First-principles data

Formula  Space group  Case  Method  Remark  Result
(11-20)-oriented IrRhZn4Si2 surface  P-6m2  6.0 Å film  DFT-r2SCAN  -  nearest-neighbor distance averaged over all atoms 2.409 Å; slab thickness between the outermost nuclei 4.034 Å; minimum interatomic distance 2.220 Å
(1 1 0)-oriented TiSnS4 surface  Imma  7.5 Å film  DFT-r2SCAN  -  nearest-neighbor distance averaged over all atoms 2.389 Å; slab thickness between the outermost nuclei 5.691 Å; minimum interatomic distance 2.317 Å
(1 0 1)-oriented rutile-type calcium dichloride surface  -  10.4 Å film  DFT-HSE06  -  nearest-neighbor distance averaged over all atoms 2.701 Å; slab thickness between the outermost nuclei 8.961 Å; minimum interatomic distance 2.653 Å
(1 0 0)-oriented D022 niobium trialuminide surface  I4/mmm  7.6 Å film  DFT-r2SCAN  -  nearest-neighbor distance averaged over all atoms 2.686 Å; slab thickness between the outermost nuclei 5.753 Å; minimum interatomic distance 2.665 Å
SnGe5S6  -  2D slab  DFT-PBEsol  -  nearest-neighbor distance averaged over all atoms 2.397 Å; out-of-plane distance between the outermost atoms 2.759 Å; lattice parameter a 5.551 Å; length of lattice vector b 8.582 Å; average distance between Ge and its 3 nearest neighbours 2.459 Å; average distance between Sn and its 3 nearest neighbours 2.656 Å
(1 0 0)-oriented AuAsO3 surface  C2/m  4.8 Å film  DFT-r2SCAN  -  nearest-neighbor distance averaged over all atoms 1.800 Å; slab thickness between the outermost nuclei 4.029 Å; minimum interatomic distance 1.676 Å
SrNiSi  P213  (001) surface, 9.4 Å film  DFT-r2SCAN  -  nearest-neighbor distance averaged over all atoms 2.439 Å; slab thickness between the outermost nuclei 8.035 Å; minimum interatomic distance 2.171 Å
In5N4P  R3m  (11-20) surface, 3.6 Å film  DFT-r2SCAN  -  nearest-neighbor distance averaged over all atoms 2.095 Å; slab thickness between the outermost nuclei 3.192 Å; minimum interatomic distance 2.047 Å
(0 1 0)-oriented PtNiCu6 surface  C2/m  5.5 Å film  DFT-r2SCAN  -  nearest-neighbor distance averaged over all atoms 2.482 Å; slab thickness between the outermost nuclei 3.785 Å; minimum interatomic distance 2.432 Å
(10-10)-oriented AlTiSiN surface  P6_3mc  12.3 Å film  DFT-r2SCAN  doubtful: the cells may differ in a second way, such as a distortion that only some of them made, so their differences needn't come from the stated change  nearest-neighbor distance averaged over all atoms 2.077 Å; minimum interatomic distance 1.752 Å
(0 0 1)-oriented Ti2Sn surface  Pnma  17.1 Å film  DFT-r2SCAN  -  nearest-neighbor distance averaged over all atoms 2.818 Å; slab thickness between the outermost nuclei 15.92 Å; minimum interatomic distance 2.731 Å
(11-20)-oriented SrNiCu2 surface  R-3m  4.1 Å film  DFT-r2SCAN  -  nearest-neighbor distance averaged over all atoms 2.465 Å; slab thickness between the outermost nuclei 2.109 Å; minimum interatomic distance 2.295 Å